r²SCAN run on HfGeS (I4/mmm, tetragonal) finished: unscreened plasma energy of free electrons = 5.19 eV, least unscreened plasma energy over polarisations = 1.72 eV, lowest plasmon = 20.02 eV, sunlight absorbed by an opaque piece = 49 %, daylight through a 10 nm film = 36 %, width of hyperbolic range = 0.92 eV
r²SCAN run on Ti6Fe5Ir (Immm) finished: states at Fermi level with spin-orbit coupling = 0.47 per eV per atom, cohesive energy with spin-orbit coupling = 5.15 eV/atom